{"compound": "hcp Ru", "space_group": "P6₃/mmc", "system": "Ru-vacancy-assisted migration of Ru-site Mn, path: the lowest for long-range travel", "method": "PBEsol", "remark": "a rival form or path lies close; it may have changed its form; this method missed its lab check", "activation energy for migration under -2% biaxial strain in the (001) plane [eV]": 2.137, "activation energy for migration under +2% biaxial strain in the (001) plane [eV]": 1.894}
{"compound": "α-quartz SiO2", "space_group": "P3221", "system": "Zr migration by the interstitial mechanism, path: the lowest for long-range travel along one line, charge +2", "method": "r²SCAN", "remark": "a rival form or path lies close; the supercell may bias an open shell's anisotropy; it may have changed its form; not checked against measurements", "activation energy for migration under -2% biaxial strain in the (001) plane [eV]": 0.592}